Computed values

c-BN, Mg on the B site adjacent to a B vacancy, charge state -1, total spin 1/2, approximate point group C1 / r2SCAN on HSE06 geometries (remark: the ground state is unsure) / net unpaired spin on all boron atoms combined: -0.02 electrons / net unpaired spin on all magnesium atoms combined: 0.00 electrons / net unpaired spin on all nitrogen atoms combined: 1.02 electrons